Within r2SCAN, the B_Ga-Te_As complex in zinc-blende GaAs in F-43m (net charge +1 e) (remark: such values missed their lab check; one k-point can split like atoms by about 0.3 eV) is found to have an initial-state As 3d binding-energy shift from the perfect crystal (mean over 3 atoms 2.7 Å from the defect's centre) of 0.49 eV.